Relaxed structures from a DFT study of these cases:
- a 2-atom Mn cluster on α-cristobalite SiO2(101) with 4.9 F per nm²
- a single Mn adatom on α-cristobalite SiO2(101) with 4.9 F per nm²
- a 3-atom Mn cluster on α-cristobalite SiO2(101) with 4.9 F per nm²
- a 4-atom Mn cluster on α-cristobalite SiO2(101) with 4.9 F per nm²
- a 5-atom Mn cluster on α-cristobalite SiO2(101) with 4.9 F per nm²
- a 6-atom Mn cluster on α-cristobalite SiO2(101) with 4.9 F per nm²

They can include metastable forms and reference structures, such as a clean host or a free molecule. Learned potentials proposed many of the starting structures, and made any amorphous part.

A slab (F8H8Mn6O56Si32, net moment 26 μB), relaxed in r2SCAN+rVV10 with the first 40 atoms held:
110
Lattice="12.8567 0 0 -2.0524 12.6918 0 0 0 26.7" pbc="T T F"
H 7.08 2.814 2
H 3.353 5.987 2
H -0.375 9.16 2
H 8.755 12.333 2
H 1.73 0.184 2.474
H 10.859 3.357 2.474
H 7.132 6.53 2.474
H 3.405 9.703 2.474
O 5.86 1.102 3.332
O 2.133 4.275 3.332
O 11.262 7.448 3.332
O 7.535 10.621 3.332
Si 6.589 2.542 3.355
Si 2.862 5.715 3.355
Si -0.866 8.888 3.355
Si 8.264 12.061 3.355
Si 2.254 0.294 3.843
O 9.267 0.518 3.774
Si 11.383 3.467 3.843
O 5.539 3.691 3.774
Si 7.656 6.64 3.843
O 1.812 6.864 3.774
Si 3.929 9.813 3.843
O 10.941 10.037 3.774
O 0 2.816 3.898
O 9.129 5.989 3.898
O 5.402 9.162 3.898
O 1.675 12.335 3.898
Si 5.232 0.017 4.345
O 2.383 1.84 4.29
Si 1.505 3.19 4.345
O 11.512 5.013 4.29
Si 10.634 6.363 4.345
O 7.785 8.186 4.29
Si 6.907 9.536 4.345
O 4.058 11.359 4.29
O 7.806 2.578 4.414
O 4.078 5.75 4.414
O 0.351 8.923 4.414
O 9.48 12.096 4.414
Si 9.1 1.717 4.844
Si 5.377 4.891 4.843
Si 1.65 8.066 4.843
Si 10.777 11.239 4.843
O 10.407 2.672 4.864
O 6.68 5.846 4.865
O 2.953 9.019 4.867
O -0.775 12.192 4.866
O 5.293 0.645 5.83
O 1.538 3.81 5.839
O 10.652 7.006 5.832
O 6.945 10.164 5.821
O 8.883 1.122 6.325
O 5.179 4.293 6.328
O 1.446 7.483 6.335
O 10.578 10.651 6.335
O 0.249 2.102 7.339
Si 1.003 3.53 7.333
O 9.399 5.291 7.337
Si 10.13 6.729 7.333
Si 6.398 9.991 7.329
Si 4.829 0.399 7.356
O 5.69 8.534 7.429
O 2.002 11.659 7.384
O 3.743 1.548 7.728
O 5.385 11.176 7.662
Si 9.493 1.273 7.806
Si 5.807 4.471 7.806
O -0.038 4.688 7.756
O 3.569 6.993 7.839
Si 2.087 7.623 7.811
O 9.079 7.863 7.796
O -0.155 10.179 7.833
Si -1.643 10.802 7.811
O 10.975 0.607 7.864
O 7.274 3.805 7.876
O 9.679 2.833 8.206
O 5.969 6.031 8.184
Si 12.474 0.984 8.306
Si 8.783 4.161 8.301
Si 5.066 7.357 8.316
O 2.208 9.173 8.261
O 7.696 10.037 8.31
Si 1.347 10.52 8.282
O -1.528 12.35 8.257
O 6.02 0.476 8.418
O 2.221 3.559 8.391
O 11.373 6.775 8.363
Si 3.553 2.742 8.787
O 4.819 3.732 8.843
Si -0.194 5.913 8.792
O 1.127 6.83 8.833
Si 8.926 9.13 8.784
O 10.288 9.98 8.841
O 8.566 0.524 8.89
Si 5.112 12.107 9.047
F 12.464 1.538 9.781
F 8.818 4.703 9.779
F 5.042 7.78 9.83
F 1.271 11.057 9.798
F 3.36 2.141 10.229
F -0.42 5.354 10.24
F 8.63 8.594 10.247
Mn 7.273 12.328 10.621
Mn 5.241 10.92 10.99
Mn 2.956 11.476 11.335
F 8.741 11.262 11.389
Mn 7.282 10.025 12.083
Mn 5.32 12.522 12.809
Mn 4.525 9.63 12.864

A slab (F8H8Mn6O56Si32, net moment 8 μB), relaxed in r2SCAN+rVV10 with the first 40 atoms held:
110
Lattice="12.8567 0 0 -2.0524 12.6918 0 0 0 26.7" pbc="T T F"
H 7.08 2.814 2
H 3.353 5.987 2
H -0.375 9.16 2
H 8.755 12.333 2
H 1.73 0.184 2.474
H 10.859 3.357 2.474
H 7.132 6.53 2.474
H 3.405 9.703 2.474
O 5.86 1.102 3.332
O 2.133 4.275 3.332
O 11.262 7.448 3.332
O 7.535 10.621 3.332
Si 6.589 2.542 3.355
Si 2.862 5.715 3.355
Si -0.866 8.888 3.355
Si 8.264 12.061 3.355
Si 2.254 0.294 3.843
O 9.267 0.518 3.774
Si 11.383 3.467 3.843
O 5.539 3.691 3.774
Si 7.656 6.64 3.843
O 1.812 6.864 3.774
Si 3.929 9.813 3.843
O 10.941 10.037 3.774
O 0 2.816 3.898
O 9.129 5.989 3.898
O 5.402 9.162 3.898
O 1.675 12.335 3.898
Si 5.232 0.017 4.345
O 2.383 1.84 4.29
Si 1.505 3.19 4.345
O 11.512 5.013 4.29
Si 10.634 6.363 4.345
O 7.785 8.186 4.29
Si 6.907 9.536 4.345
O 4.058 11.359 4.29
O 7.806 2.578 4.414
O 4.078 5.75 4.414
O 0.351 8.923 4.414
O 9.48 12.096 4.414
Si 9.104 1.719 4.847
Si 5.376 4.892 4.846
Si 1.649 8.064 4.846
Si 10.778 11.238 4.845
O 10.408 2.674 4.866
O 6.68 5.847 4.866
O 2.953 9.02 4.866
O -0.774 12.192 4.866
O 5.258 0.648 5.832
O 1.541 3.826 5.83
O 10.66 6.989 5.835
O 6.932 10.166 5.833
O 8.906 1.129 6.335
O 5.174 4.297 6.331
O 1.448 7.47 6.331
O 10.575 10.647 6.332
Si 4.698 0.365 7.318
O 0.241 2.094 7.276
Si 0.976 3.536 7.312
O 9.355 5.27 7.307
Si 10.101 6.703 7.321
O 5.633 8.444 7.306
Si 6.37 9.882 7.317
O 1.913 11.617 7.308
O 3.65 1.519 7.729
O -0.078 4.684 7.726
O 9.054 7.86 7.736
O 5.322 11.035 7.733
Si 9.505 1.28 7.832
Si 5.776 4.445 7.825
Si 2.051 7.615 7.825
Si -1.668 10.788 7.822
O 10.98 0.627 7.9
O 7.245 3.782 7.899
O 3.522 6.956 7.902
O -0.197 10.133 7.886
O 5.923 5.999 8.242
O 2.196 9.168 8.246
O -1.528 12.343 8.243
Si 12.496 0.987 8.277
O 9.646 2.832 8.254
Si 8.752 4.166 8.315
Si 5.032 7.334 8.309
Si 1.31 10.508 8.308
O 5.91 0.406 8.381
O 2.177 3.566 8.386
O 11.312 6.736 8.387
O 7.587 9.917 8.378
O 8.514 0.495 8.827
Si 3.487 2.722 8.796
O 4.785 3.671 8.828
Si -0.237 5.888 8.794
O 1.061 6.836 8.826
Si 8.899 9.082 8.778
O 10.213 9.995 8.824
Si 5.159 12.246 8.788
F 12.591 1.623 9.734
F 8.792 4.757 9.77
F 5.088 7.916 9.768
F 1.346 11.087 9.768
F 3.281 2.13 10.23
F -0.439 5.292 10.227
F 8.681 8.465 10.224
F 4.953 11.665 10.232
Mn 11.437 1.42 11.881
Mn 7.346 12.317 11.973
Mn 7.891 9.629 12.276
Mn 9.59 11.631 13.017
Mn 10.246 0.951 14.135
Mn 7.351 11.085 14.369

A slab (F8H8Mn6O56Si32, net moment 8 μB), relaxed in r2SCAN+rVV10 with the first 40 atoms held:
110
Lattice="12.8567 0 0 -2.0524 12.6918 0 0 0 26.7" pbc="T T F"
H 7.08 2.814 2
H 3.353 5.987 2
H -0.375 9.16 2
H 8.755 12.333 2
H 1.73 0.184 2.474
H 10.859 3.357 2.474
H 7.132 6.53 2.474
H 3.405 9.703 2.474
O 5.86 1.102 3.332
O 2.133 4.275 3.332
O 11.262 7.448 3.332
O 7.535 10.621 3.332
Si 6.589 2.542 3.355
Si 2.862 5.715 3.355
Si -0.866 8.888 3.355
Si 8.264 12.061 3.355
Si 2.254 0.294 3.843
O 9.267 0.518 3.774
Si 11.383 3.467 3.843
O 5.539 3.691 3.774
Si 7.656 6.64 3.843
O 1.812 6.864 3.774
Si 3.929 9.813 3.843
O 10.941 10.037 3.774
O 0 2.816 3.898
O 9.129 5.989 3.898
O 5.402 9.162 3.898
O 1.675 12.335 3.898
Si 5.232 0.017 4.345
O 2.383 1.84 4.29
Si 1.505 3.19 4.345
O 11.512 5.013 4.29
Si 10.634 6.363 4.345
O 7.785 8.186 4.29
Si 6.907 9.536 4.345
O 4.058 11.359 4.29
O 7.806 2.578 4.414
O 4.078 5.75 4.414
O 0.351 8.923 4.414
O 9.48 12.096 4.414
Si 9.104 1.719 4.847
Si 5.377 4.893 4.845
Si 1.649 8.065 4.846
Si 10.778 11.238 4.846
O 10.408 2.674 4.866
O 6.681 5.847 4.866
O 2.953 9.02 4.865
O -0.775 12.193 4.865
O 5.259 0.649 5.834
O 1.526 3.823 5.83
O 10.661 6.991 5.834
O 6.947 10.163 5.832
O 8.908 1.13 6.335
O 5.176 4.303 6.333
O 1.448 7.47 6.331
O 10.572 10.647 6.331
Si 4.696 0.375 7.321
O 0.215 2.128 7.325
Si 0.956 3.563 7.315
O 9.348 5.298 7.327
Si 10.096 6.731 7.323
O 5.614 8.475 7.313
Si 6.37 9.904 7.315
O 1.882 11.642 7.304
O 3.658 1.545 7.727
O -0.08 4.727 7.718
O 9.057 7.899 7.718
O 5.335 11.081 7.686
Si 9.5 1.289 7.833
Si 5.781 4.471 7.824
Si 2.048 7.636 7.825
Si -1.682 10.804 7.824
O 10.971 0.629 7.921
O 7.245 3.803 7.91
O 3.516 6.972 7.909
O -0.216 10.136 7.896
O 9.647 2.845 8.241
O 5.924 6.026 8.232
O 2.193 9.193 8.226
O -1.53 12.362 8.228
Si 12.484 1.001 8.316
Si 8.755 4.178 8.322
Si 5.026 7.358 8.313
Si 1.293 10.523 8.304
O 5.897 0.404 8.395
O 2.175 3.605 8.373
O 11.304 6.77 8.392
O 7.571 9.935 8.392
O 8.505 0.52 8.835
Si 3.487 2.765 8.764
O 4.782 3.705 8.831
Si -0.243 5.924 8.793
O 1.056 6.869 8.834
Si 8.884 9.093 8.794
O 10.179 10.046 8.834
Si 5.162 12.254 8.786
F 12.554 1.561 9.787
F 8.801 4.747 9.787
F 5.077 7.925 9.777
F 1.338 11.1 9.764
F 3.239 2.18 10.214
F -0.442 5.317 10.223
F 8.685 8.49 10.225
F 4.978 11.593 10.194
Mn 6.599 2.533 12.274
Mn 4.062 1.664 12.482
Mn 1.435 0.141 12.786
Mn 6.154 0.071 12.946
Mn 1.631 11.767 13.097
Mn 3.68 10.306 13.691

A slab (F8H8Mn6O56Si32, net moment 12 μB), relaxed in r2SCAN+rVV10 with the first 40 atoms held:
110
Lattice="12.8567 0 0 -2.0524 12.6918 0 0 0 26.7" pbc="T T F"
H 7.08 2.814 2
H 3.353 5.987 2
H -0.375 9.16 2
H 8.755 12.333 2
H 1.73 0.184 2.474
H 10.859 3.357 2.474
H 7.132 6.53 2.474
H 3.405 9.703 2.474
O 5.86 1.102 3.332
O 2.133 4.275 3.332
O 11.262 7.448 3.332
O 7.535 10.621 3.332
Si 6.589 2.542 3.355
Si 2.862 5.715 3.355
Si -0.866 8.888 3.355
Si 8.264 12.061 3.355
Si 2.254 0.294 3.843
O 9.267 0.518 3.774
Si 11.383 3.467 3.843
O 5.539 3.691 3.774
Si 7.656 6.64 3.843
O 1.812 6.864 3.774
Si 3.929 9.813 3.843
O 10.941 10.037 3.774
O 0 2.816 3.898
O 9.129 5.989 3.898
O 5.402 9.162 3.898
O 1.675 12.335 3.898
Si 5.232 0.017 4.345
O 2.383 1.84 4.29
Si 1.505 3.19 4.345
O 11.512 5.013 4.29
Si 10.634 6.363 4.345
O 7.785 8.186 4.29
Si 6.907 9.536 4.345
O 4.058 11.359 4.29
O 7.806 2.578 4.414
O 4.078 5.75 4.414
O 0.351 8.923 4.414
O 9.48 12.096 4.414
Si 9.101 1.721 4.839
Si 5.374 4.889 4.848
Si 1.65 8.064 4.846
Si 10.78 11.238 4.847
O 10.407 2.672 4.868
O 6.679 5.848 4.864
O 2.954 9.02 4.866
O -0.773 12.192 4.867
O 5.269 0.673 5.815
O 1.537 3.804 5.836
O 10.678 6.995 5.833
O 6.923 10.168 5.84
O 8.878 1.124 6.322
O 5.176 4.289 6.327
O 1.458 7.478 6.338
O 10.592 10.639 6.335
Si 4.733 0.399 7.309
O 9.479 5.222 7.318
Si 10.171 6.678 7.33
O 5.732 8.387 7.328
Si 6.439 9.833 7.34
O 2.025 11.607 7.313
O 0.331 2.103 7.416
Si 1.082 3.537 7.365
O 11.048 0.603 7.729
Si 9.578 1.246 7.772
O 3.686 1.5 7.766
O 7.319 3.773 7.789
Si 5.821 4.392 7.804
O 0.007 4.684 7.766
Si 2.101 7.616 7.816
O 9.09 7.791 7.775
Si -1.632 10.774 7.818
O 3.573 6.958 7.853
O -0.139 10.158 7.853
O 5.362 10.933 7.852
O 2.248 9.167 8.248
O 6.025 0.431 8.302
Si 12.511 0.97 8.323
O 9.692 2.779 8.258
Si 8.806 4.121 8.278
O 5.964 5.945 8.252
Si 5.081 7.28 8.304
Si 1.369 10.511 8.284
O -1.536 12.307 8.294
O 2.322 3.625 8.374
O 11.396 6.75 8.377
O 7.681 9.902 8.365
Si 5.242 12.257 8.741
O 8.647 0.412 8.805
O 4.898 3.569 8.821
Si -0.16 5.898 8.806
Si 8.963 9.027 8.802
O 10.289 9.933 8.826
O 1.137 6.849 8.852
Si 3.366 2.524 9.035
F 2.067 1.48 9.7
F 8.794 4.691 9.75
F 12.28 1.468 9.8
F 5.095 7.86 9.77
F 1.4 11.085 9.758
F -0.382 5.343 10.258
F 8.728 8.489 10.256
F 4.915 11.873 10.273
Mn 4.874 2.989 10.701
Mn 5.8 0.89 11.327
Mn 3.002 1.606 11.574
Mn 6.817 3.477 12.267
Mn 4.039 4.261 12.44
Mn 4.84 2 13.386

A slab (F8H8Mn6O56Si32, net moment 4 μB), relaxed in r2SCAN+rVV10 with the first 40 atoms held:
110
Lattice="12.8567 0 0 -2.0524 12.6918 0 0 0 26.7" pbc="T T F"
H 7.08 2.814 2
H 3.353 5.987 2
H -0.375 9.16 2
H 8.755 12.333 2
H 1.73 0.184 2.474
H 10.859 3.357 2.474
H 7.132 6.53 2.474
H 3.405 9.703 2.474
O 5.86 1.102 3.332
O 2.133 4.275 3.332
O 11.262 7.448 3.332
O 7.535 10.621 3.332
Si 6.589 2.542 3.355
Si 2.862 5.715 3.355
Si -0.866 8.888 3.355
Si 8.264 12.061 3.355
Si 2.254 0.294 3.843
O 9.267 0.518 3.774
Si 11.383 3.467 3.843
O 5.539 3.691 3.774
Si 7.656 6.64 3.843
O 1.812 6.864 3.774
Si 3.929 9.813 3.843
O 10.941 10.037 3.774
O 0 2.816 3.898
O 9.129 5.989 3.898
O 5.402 9.162 3.898
O 1.675 12.335 3.898
Si 5.232 0.017 4.345
O 2.383 1.84 4.29
Si 1.505 3.19 4.345
O 11.512 5.013 4.29
Si 10.634 6.363 4.345
O 7.785 8.186 4.29
Si 6.907 9.536 4.345
O 4.058 11.359 4.29
O 7.806 2.578 4.414
O 4.078 5.75 4.414
O 0.351 8.923 4.414
O 9.48 12.096 4.414
Si 9.1 1.717 4.843
Si 5.377 4.89 4.844
Si 1.651 8.066 4.844
Si 10.777 11.24 4.841
O 10.407 2.672 4.866
O 6.68 5.847 4.866
O 2.952 9.021 4.867
O -0.774 12.192 4.867
O 5.29 0.645 5.83
O 1.541 3.809 5.839
O 10.656 7.003 5.834
O 6.934 10.176 5.821
O 8.883 1.113 6.319
O 5.183 4.289 6.329
O 1.459 7.474 6.335
O 10.571 10.649 6.329
Si 1.021 3.523 7.338
O 9.421 5.263 7.325
Si 10.14 6.707 7.334
Si 6.396 9.969 7.331
Si 4.841 0.396 7.361
O 0.286 2.085 7.351
O 5.691 8.506 7.388
O 2.026 11.65 7.394
O 3.75 1.535 7.746
O 5.381 11.131 7.729
O 11.004 0.595 7.815
Si 9.519 1.247 7.791
Si 5.823 4.457 7.804
O -0.028 4.672 7.763
Si 2.098 7.612 7.814
O 9.078 7.826 7.811
O -0.14 10.164 7.79
Si -1.63 10.786 7.798
O 7.29 3.788 7.862
O 3.577 6.975 7.858
O 9.695 2.806 8.206
O 5.986 6.018 8.186
Si 12.49 0.964 8.3
Si 8.8 4.136 8.291
Si 5.083 7.343 8.305
O 2.223 9.163 8.256
O 7.694 9.995 8.31
Si 1.352 10.506 8.271
O -1.512 12.328 8.26
O 6.046 0.479 8.405
O 2.247 3.57 8.386
O 11.381 6.756 8.366
Si 3.567 2.74 8.796
O 4.845 3.716 8.847
Si -0.183 5.898 8.797
O 1.132 6.824 8.834
Si 8.943 9.114 8.77
O 10.312 9.945 8.82
O 8.606 0.489 8.874
Si 5.149 12.146 9.06
F 12.445 1.513 9.777
F 8.833 4.683 9.769
F 5.093 7.802 9.811
F 1.254 11.02 9.789
F 3.361 2.155 10.241
F -0.408 5.345 10.247
F 8.645 8.607 10.255
Mn 7.14 12.61 10.9
Mn 5.289 11.1 11.073
F 8.694 11.33 11.06
Mn 3.038 11.33 11.311
Mn 7.316 10.038 11.773
Mn 5.096 12.652 12.704
Mn 4.693 9.752 12.891

A slab (F8H8Mn6O56Si32, net moment 10 μB), relaxed in PBEsol with the first 40 atoms held:
110
Lattice="12.8567 0 0 -2.0524 12.6918 0 0 0 26.7" pbc="T T F"
H 7.08 2.814 2
H 3.353 5.987 2
H -0.375 9.16 2
H 8.755 12.333 2
H 1.73 0.184 2.474
H 10.859 3.357 2.474
H 7.132 6.53 2.474
H 3.405 9.703 2.474
O 5.86 1.102 3.332
O 2.133 4.275 3.332
O 11.262 7.448 3.332
O 7.535 10.621 3.332
Si 6.589 2.542 3.355
Si 2.862 5.715 3.355
Si -0.866 8.888 3.355
Si 8.264 12.061 3.355
Si 2.254 0.294 3.843
O 9.267 0.518 3.774
Si 11.383 3.467 3.843
O 5.539 3.691 3.774
Si 7.656 6.64 3.843
O 1.812 6.864 3.774
Si 3.929 9.813 3.843
O 10.941 10.037 3.774
O 0 2.816 3.898
O 9.129 5.989 3.898
O 5.402 9.162 3.898
O 1.675 12.335 3.898
Si 5.232 0.017 4.345
O 2.383 1.84 4.29
Si 1.505 3.19 4.345
O 11.512 5.013 4.29
Si 10.634 6.363 4.345
O 7.785 8.186 4.29
Si 6.907 9.536 4.345
O 4.058 11.359 4.29
O 7.806 2.578 4.414
O 4.078 5.75 4.414
O 0.351 8.923 4.414
O 9.48 12.096 4.414
Si 9.105 1.72 4.852
O 10.413 2.675 4.885
Si 5.378 4.889 4.859
O 6.685 5.85 4.881
Si 1.653 8.063 4.859
O 2.96 9.022 4.883
Si 10.783 11.237 4.859
O -0.767 12.194 4.884
O 5.258 0.667 5.825
O 10.675 6.987 5.845
O 1.548 3.794 5.853
O 6.914 10.169 5.851
O 8.887 1.125 6.345
O 5.18 4.294 6.35
O 1.461 7.477 6.359
O 10.591 10.643 6.356
Si 4.746 0.406 7.337
Si 1.102 3.538 7.396
O 9.496 5.233 7.396
Si 10.189 6.693 7.361
O 5.746 8.401 7.386
Si 6.449 9.855 7.371
O 2.054 11.606 7.39
O 0.346 2.103 7.46
O 11.07 0.59 7.751
Si 9.598 1.247 7.799
O 3.678 1.505 7.78
O 7.339 3.766 7.808
Si 5.842 4.402 7.827
O 0.022 4.692 7.79
Si 2.118 7.614 7.84
O 9.102 7.81 7.803
Si -1.611 10.777 7.839
O 3.591 6.943 7.867
O -0.121 10.141 7.854
O 5.368 10.953 7.898
O 6.062 0.491 8.302
O 9.729 2.782 8.295
Si 8.819 4.114 8.338
O 5.996 5.954 8.292
O 2.279 9.163 8.288
Si 1.377 10.5 8.343
O -1.494 12.311 8.329
Si 12.527 0.965 8.37
O 2.337 3.633 8.427
O 11.429 6.787 8.397
Si 5.092 7.284 8.354
O 7.708 9.943 8.386
Si -0.142 5.906 8.839
Si 8.979 9.05 8.835
Si 5.252 12.291 8.784
O 8.68 0.421 8.856
O 4.918 3.579 8.861
O 1.169 6.847 8.901
O 10.317 9.947 8.874
Si 3.373 2.508 9.074
F 2.122 1.49 9.798
F 8.777 4.639 9.836
F 5.081 7.837 9.838
F 1.356 11.027 9.838
F 12.291 1.447 9.858
F -0.392 5.357 10.298
F 8.728 8.515 10.299
F 4.896 11.932 10.323
Mn 4.988 2.873 10.653
Mn 5.815 0.96 11.35
Mn 3.303 1.544 11.554
Mn 6.86 3.156 12.26
Mn 4.358 3.704 12.507
Mn 5.022 1.704 13.314

A slab (F8H8Mn6O56Si32, net moment 10 μB), relaxed in rev-vdW-DF2 with the first 40 atoms held:
110
Lattice="12.8567 0 0 -2.0524 12.6918 0 0 0 26.7" pbc="T T F"
H 7.08 2.814 2
H 3.353 5.987 2
H -0.375 9.16 2
H 8.755 12.333 2
H 1.73 0.184 2.474
H 10.859 3.357 2.474
H 7.132 6.53 2.474
H 3.405 9.703 2.474
O 5.86 1.102 3.332
O 2.133 4.275 3.332
O 11.262 7.448 3.332
O 7.535 10.621 3.332
Si 6.589 2.542 3.355
Si 2.862 5.715 3.355
Si -0.866 8.888 3.355
Si 8.264 12.061 3.355
Si 2.254 0.294 3.843
O 9.267 0.518 3.774
Si 11.383 3.467 3.843
O 5.539 3.691 3.774
Si 7.656 6.64 3.843
O 1.812 6.864 3.774
Si 3.929 9.813 3.843
O 10.941 10.037 3.774
O 0 2.816 3.898
O 9.129 5.989 3.898
O 5.402 9.162 3.898
O 1.675 12.335 3.898
Si 5.232 0.017 4.345
O 2.383 1.84 4.29
Si 1.505 3.19 4.345
O 11.512 5.013 4.29
Si 10.634 6.363 4.345
O 7.785 8.186 4.29
Si 6.907 9.536 4.345
O 4.058 11.359 4.29
O 7.806 2.578 4.414
O 4.078 5.75 4.414
O 0.351 8.923 4.414
O 9.48 12.096 4.414
Si 9.102 1.717 4.857
O 10.415 2.673 4.895
Si 5.376 4.885 4.865
O 6.687 5.849 4.891
Si 1.651 8.06 4.865
O 2.961 9.021 4.893
Si 10.78 11.234 4.866
O -0.766 12.193 4.894
O 5.259 0.678 5.826
O 10.679 7.003 5.843
O 6.92 10.18 5.85
O 1.546 3.803 5.854
O 8.868 1.107 6.346
O 5.168 4.274 6.349
O 1.452 7.458 6.362
O 10.581 10.622 6.359
Si 4.727 0.402 7.332
O 5.726 8.391 7.347
O 0.33 2.083 7.432
Si 1.077 3.531 7.389
O 9.493 5.216 7.352
Si 10.173 6.689 7.351
Si 6.428 9.85 7.361
O 2.036 11.593 7.355
O 11.056 0.549 7.741
Si 9.587 1.221 7.8
O 3.649 1.495 7.782
O 7.342 3.733 7.796
Si 5.845 4.381 7.825
O -0.015 4.679 7.784
Si 2.116 7.588 7.845
O 9.068 7.795 7.794
Si -1.62 10.751 7.845
O 3.589 6.907 7.871
O -0.127 10.108 7.861
O 5.336 10.947 7.879
O 6.028 0.479 8.324
O 9.741 2.763 8.285
Si 8.828 4.098 8.311
O 6.017 5.943 8.27
Si 5.099 7.267 8.332
O 2.286 9.145 8.283
Si 1.379 10.483 8.327
O -1.495 12.291 8.327
Si 12.516 0.944 8.353
O 2.301 3.621 8.44
O 11.401 6.78 8.409
O 7.674 9.929 8.399
Si -0.168 5.892 8.844
Si 8.95 9.031 8.84
Si 5.225 12.273 8.791
O 8.656 0.409 8.861
O 4.919 3.575 8.867
O 1.153 6.827 8.903
O 10.296 9.924 8.878
Si 3.344 2.496 9.085
F 12.269 1.448 9.839
F 2.094 1.465 9.813
F 8.789 4.65 9.807
F 5.103 7.839 9.816
F 1.374 11.036 9.82
F -0.415 5.328 10.304
F 8.701 8.48 10.303
F 4.882 11.891 10.329
Mn 4.956 2.885 10.682
Mn 5.798 0.964 11.43
Mn 3.246 1.541 11.615
Mn 6.843 3.219 12.282
Mn 4.293 3.787 12.531
Mn 4.983 1.745 13.428
